* MoSi2 (I4/mmm), C11b structure, in biaxial tension in (110), equal strains in the plane, free along its normal: DFT-r2SCAN (remark: not checked against measurements; approximate; only a few wavevectors were tested) ideal strength (true stress, limited by phonon instability) 29.6 GPa, equibiaxial engineering strain at the onset of instability 8.6 %
* Al (Fm-3m, No. 225), under uniaxial compression along [110], all other stress components relaxed: DFT-r2SCAN (remark: not checked against measurements; approximate; only a few wavevectors were tested) ideal strength (true stress, limited by phonon instability) 33.6 GPa, engineering compression strain at which the crystal first becomes unstable 12.8 %
* Ga2O3 (C2/m), β-gallia-type structure, axes b < c < a, β = 104°, in biaxial tension in (001), equal strains in the plane, free along its normal: DFT-r2SCAN (remark: not checked against measurements; approximate; only a few wavevectors were tested) true stress at the onset of the first instability (elastic) 15.8 GPa, equibiaxial engineering strain at the onset of instability 4.8 %
* Ir (Fm-3m, No. 225), uniaxial tension along [111] superimposed on a constant hydrostatic tensile stress of 2 GPa, other stress components relaxed, stress and strain relative to the hydrostatic state: DFT-r2SCAN (remark: not checked against measurements; approximate; only a few wavevectors were tested) ideal strength (true stress, limited by phonon instability) 35.9 GPa, relative elongation ΔL/L0 at the first loss of stability 7.4 %
* tungsten silicide WSi2 (I4/mmm, No. 139), C11b-type structure, uniaxially strained normal to (100), without Poisson contraction: DFT-r2SCAN (remark: not checked against measurements; approximate; only a few wavevectors were tested) ideal strength (true stress, limited by phonon instability) 43.3 GPa, relative elongation ΔL/L0 at the first loss of stability 15.3 %
* Cu (Fm-3m), in shear on (001) along [110], other stresses relaxed: DFT-r2SCAN (remark: not checked against measurements; approximate; only a few wavevectors were tested) true stress at the onset of the first instability (elastic) 9.27 GPa, engineering shear strain γ at first instability 14.0 %